Calculations on a single layer of In2Te3 adopting an α-In2Se3-type lattice (uniform P reversal with clamped lattice, initial state with the 4-coordinated metal below and the 6-coordinated metal above, s the all-atom path length) with r²SCAN+rVV10 (remark: not checked against measurements) yield a height of the central anion above the average metal height at s = 2.13 Å of 0.14 angstrom, a height of the central anion above the average metal height at s = 2.43 Å of 0.07 angstrom and a height of the central anion above the average metal height at s = 2.71 Å of 0.00 angstrom.